Simulation summary

## gaseous Ta(NtBu)Et3
PBE0-D3(BJ) results
dipole moment: 0.82 D
HOMO energy: -6.66 eV
calculated HOMO-LUMO gap: 5.91 eV
zero-point energy: 831.7 kJ/mol
standard entropy at 298 K: 612 J/(mol K)
harmonic wavenumber of the strongest infrared band: 1353 cm-1

## hydroxylated α-Al2O3(0001), with 15.3 bridging OH per nm², Al atom (in C3H7AlO; bonded to O, and to 3 O of the surface) of the adsorbed product of the step O-H* + O-AlMe(OiPr)* → (O)2Al(OiPr)* + CH4 (earlier: AlMe2(OiPr) monomer binds at O-H and loses Me as CH4), coverage 0.73 per nm²
HSE06 ΔSCF on r²SCAN+rVV10 geometries results
remark: not checked against measurements; the product may have lower forms
core-level Al 2p3/2 binding-energy shift (relative to Al bonded to O and 2 C in gaseous AlMe2(OiPr)): -1.84 eV

## monoclinic ZnGaInO4 (P2/m), defect pair of hydrogen in an interstitial position and a tin dopant on a gallium site, cation-ordered cell, M = 1 μB at charge +1, M = 0 μB at charge 0, metastable structure in charge state +1
DFT-HSE06 results
remark: one charge is never the lowest (negative U); the pair isn't bound at some charges; such energies were too low in their lab check
vertical emission energy if radiative (electron capture at charge +1): 0.14 eV
vertical photoionization energy (electron release from charge 0): 2.86 eV
vertical emission energy if radiative (hole capture at charge 0): 0.16 eV
vertical photoionization energy (hole release from charge +1): 2.88 eV

## pristine Cu(111), one impact of a neutral 25 eV Ar atom, normal incidence, aimed 0.1 Å from the topmost Cu atom, impact parameters 0.10 Å to top-layer Cu and 1.36 Å to Cu lying 2.1 Å below the top, slab temperature 0 K
r²SCAN molecular dynamics results
remark: not checked against measurements; one trajectory, not a mean
kinetic energy of the reflected Ar: 3.28 eV
share of its energy that the reflected Ar keeps: 13.1 %
exit angle of the reflected Ar (from the normal): 14 degrees
scattering angle of the reflected Ar (from its incident direction): 166 degrees

## hexagonal Pd2Si (P-62m), palladium self-interstitial, interstitial void site, not a split interstitial, lowest-energy configuration found
r²SCAN + dilute-defect thermodynamics with r²SCAN vibrations results
remark: not checked against measurements; the vibrations may not be converged with the k-points; the crystal distorts easily, so it may depend on the cell; may be far off, as the crystal is nearly unstable
log10 of the equilibrium concentration per lattice site at 400 °C (stoichiometric crystal): -8.3
log10 of the equilibrium concentration per lattice site at 400 °C (0.2 at.% excess Pd): -5.4
log10 of the equilibrium concentration per lattice site at 400 °C (0.2 at.% excess Si): -11.7

## N/Al(111) with 3.6 N atoms nm⁻² adsorbed on the originally clean surface, reaction NH3(g) → N(surface) + 3/2 H2(g), 0.83 nm² surface cell
rev-vdW-DF2//r²SCAN+rVV10 results
remark: r2SCAN+rVV10 missed its lab check; a rebuilt layer, which a real surface needn't reach
mean reaction energy (from zero up to this coverage): -0.72 eV

## MoSi2 (I4/mmm), Ag migration by the interstitial mechanism
PBEsol on r²SCAN geometries results
remark: not checked against measurements
migration barrier (within the (001) plane): 2.63 eV
migration barrier (in all three dimensions): 3.29 eV

## Si-N hydrolysis step in acidic wet etching of SiBN (modeled by the Si(NH2)3-NHBH2 cluster) with aqueous H3O⁺, 3 extra explicit H2O, [etchant] = 1 M, associative pathway
ωB97M-V/SMD//B3LYP-D4 results
remark: this method missed its lab check; probably overstates the barrier, as another protonated group would leave first; ωB97M-V's Si-N barriers are far below those from measured etch rates
Gibbs energy barrier at 25 °C (largest rise from the reactants or any minimum reached first): 121.7 kJ/mol
log10 of the Eyring rate per bond in s⁻¹ (25 °C, 1 mol/L of etchant): -8.5
log10 of the second-order Eyring rate constant per bond in L mol⁻¹ s⁻¹ (25 °C, dilute limit): 9.5